First-principles data

GaAs (F-43m, no. 216), compressive loading in the [111] direction, uniaxial stress state
functional: DFT-PBEsol
true stress in compression at 12% strain: 15.1 GPa
true stress in compression at 14% strain: 17.2 GPa
true stress in compression at 16% strain: 18.7 GPa
true stress in compression at 18% strain: 19.5 GPa

SiO2 (amorphous, F coverage 4.1 nm⁻²), etch step (*O)2SiF2 + HF(g) + HF(g) → (*O)SiF3 + *OH + HF(g) (HF breaking the Si-O back bond, with a second HF as the proton's relay), Si site, starting coordination 2 F (1.56, 1.58 Å) + 2 O (1.60, 1.61 Å), rupture of the 1.61 Å bond, lateral cell area 1.45 nm²
functional: r2SCAN+rVV10
remark: one patch of a glass that a learned potential made; one site of one small amorphous model; the surface is metastable, as it has a lower form
new Si-F bond length in the product: 1.57 angstrom
new O-H bond length in the product: 0.96 angstrom

Mo(NH)I2* rearrangement to Mo(HI)NI* over Mo/N-terminated β-Mo2N(001)
functional: harmonic transition-state theory on r2SCAN+rVV10//rev-vdW-DF2
remark: the same calculation in rev-vdW-DF2 missed its lab check on barriers; the program warned about an electronic state; only an estimate, as no saddle converged; a reactant or product has no intact minimum
log10 of the forward rate constant in s⁻¹ at 200 °C: -14.3
log10 of the forward rate constant in s⁻¹ at 300 °C: -9.4
log10 of the forward rate constant in s⁻¹ at 400 °C: -5.9

gaseous MoOCl(NEtMe), name: chloro(ethylmethylamido)oxomolybdenum
functional: ωB97M-V//ωB97X-D3(BJ)
remark: not checked against measurements; a ground state's spin is unsure; spin-contaminated
ionization energy without geometry relaxation: 7.85 eV

Ti-doped polar orthorhombic HfO2 (Pca2₁) with Ti on 6.25% of cation sites, (111)-oriented film at +3% epitaxial strain, biaxial, one Hf30Ti2O64 special quasirandom structure, uniform switching through the t-phase
functional: r2SCAN+rVV10
remark: not checked against measurements
switching barrier Eb: 45.8 meV per formula unit
energy of the switched state relative to the initial state, with the dopant sites unchanged: 9.7 meV per formula unit
half the switched polarization along c: 41.2 μC/cm2
out-of-plane spontaneous polarisation: 23.3 μC/cm2

the reaction CH2N* → HCN* + H* on Co/Si-terminated CoSi(100)
functional: rev-vdW-DF2
remark: this method missed its lab check
forward barrier Ea,fwd, referenced to the adsorbed reactant: 0.99 eV

CoSi2 (Fm-3m, no. 225), Ag diffusion by exchange with a vacancy, on the Co sublattice, in a pair with one Co vacancy
functional: DFT-r2SCAN
remark: not checked against measurements; an upper bound; activation energies built on it missed their lab check
migration barrier in all three dimensions: 2.27 eV
highest saddle-point energy for solute jumps, relative to the most stable solute–vacancy pair: 1.64 eV

TiSi (Pnma, no. 62), substitutional Ti on the Si sublattice paired with a single Si vacancy
functional: DFT-PBEsol
remark: the same calculation in r2SCAN missed its lab check on diffusion in compounds; a lower path may exist
migration barrier along the a axis: 3.01 eV
sum of defect formation energy and migration barrier along a, stoichiometric crystal at 300 °C: 7.86 eV
migration energy Em (∥ c): 3.01 eV
Q∥c (formation plus migration), stoichiometric crystal at 300 °C: 7.86 eV